Simulation summary

When a (111)-oriented Sc<sub>6</sub>Ga<sub>2</sub>N surface (Fm-3m) (d<sub>slab</sub> = 20.1 Å) is calculated with SOGGA, the calculated E<sub>g</sub> is 0.00 eV. When a (110)-oriented Mg<sub>2</sub>PdAu<sub>8</sub> surface (C2/m) (d<sub>slab</sub> = 7.8 Å) is calculated with PBEsol, the DOS within ~0.2 eV of E<sub>F</sub> is 0.319 states/eV per atom. We ran AM05 on Mn<sub>3</sub>VCr<sub>3</sub>Ru (Pmmm) (remark: doubtful: it includes the strain energy of another functional's geometry) and found that its enthalpy of formation is 0.03 eV per atom. When a (110)-oriented Hf<sub>5</sub>Rh<sub>4</sub>Zn surface (P4/mmm) (d<sub>slab</sub> = 9.3 Å) is calculated with HSE06, the WF is 4.06 eV. When a Cd-on-Hg substitution (Cd<sub>Hg</sub>) (site 2 of 3) in MgHg<sub>3</sub>Te<sub>4</sub> (R3m) (16.7% Cd doping) is calculated with r2SCAN, the unit-cell edge length a is 4.636 Å, the lattice constant c is 45.18 Å, the average distance from the dopant site to its 4 nearest neighbors is 2.840 Å and the relative change in mean atomic volume is -0.089 %. When the (10-10) surface of Pt2Ga2Al (P-3m1) (11.0 Å film) is calculated with HSE12 (remark: doubtful: it includes the strain energy of another functional's geometry), the surface energy σ is 1.71 J/m². We ran r2SCAN on Cr<sub>2</sub>Co<sub>5</sub>Ir (I4/mmm) and found that its DOS within ~0.4 eV of E<sub>F</sub> is 1.088 states/eV per atom, its isotropic Poisson ratio (VRH) is 0.296, its longitudinal wave speed c<sub>L</sub> in a polycrystal is 5.097 km/s, its transverse elastic wave velocity in the polycrystal is 2.742 km/s and its Debye temperature from elastic wave velocities is 400.9 K. We ran HSE06 on CsKNiC<sub>4</sub>N<sub>4</sub> (C2/c) and found that its calculated max. energy gap near E<sub>F</sub> is 4.932 eV and its calculated energy gap between occupied and unoccupied states is 4.932 eV. When Cd<sub>4</sub>Zn<sub>3</sub>SeS<sub>6</sub> (C2) (intermediate pair) is calculated with rev-vdW-DF2 (remark: doubtful: it includes the strain energy of another functional's geometry), the pair interaction energy (negative = attractive) is 0.028 eV. We ran r2SCAN on Fe<sub>11</sub>Ni<sub>2</sub>Co<sub>2</sub>Pt (P1) (dopants close together) (remark: doubtful: the reference from which the result counts may be unsound) and found that its pair interaction energy (negative = attractive) is 0.296 eV. We ran HSE06 on MnPt<sub>3</sub>Cu (Cmcm) (remark: not the ground state) and found that its net magnetization is 0.95 μB per atom. We ran LDA on a (001)-oriented Cr<sub>2</sub>ZrS<sub>4</sub> surface (C2/m) (d<sub>slab</sub> = 5.4 Å) and found that its net magnetization is 0.48 μB per atom. We ran PBEsol on Y<sub>2</sub>Se<sub>3</sub>S (P1) and found that its cell volume per atom is 24.7 Å³/atom. We ran PBEsol on a (100)-oriented UAsTe surface (P4/nmm) (d<sub>slab</sub> = 10.2 Å) and found that its WF is 4.29 eV. We ran HSE06 on FeAuSb<sub>4</sub> (P2<sub>1</sub>/c) and found that its DOS within ~0.4 eV of E<sub>F</sub> is 0.373 states/eV per atom. When Ga substituting for Si in Ir2Si (Pnma) (1 in 8) is calculated with PBEsol, the energy of substitution is 0.95 eV.